Crystal; Symmetry; Functional; Result
Ag2CdSnSe2S2(031); C2, #5; r²SCAN+rVV10; surface formation energy 0.55 J m⁻²
Na6(BO4)(BO3); P21, #4; HSE06 hybrid DFT; calculated energy band gap 5.00 eV
HgSb2F12; R-3; r²SCAN+rVV10; "D_calc 5.34 g cm⁻³; energy relative to the most stable decomposition products 5 meV atom⁻¹; cohesive energy (E_coh) 3.46 eV per atom"
Li3CuGa4Si8O24; C2, #5; HSE06 hybrid DFT; formation energy per atom -2.50 eV per atom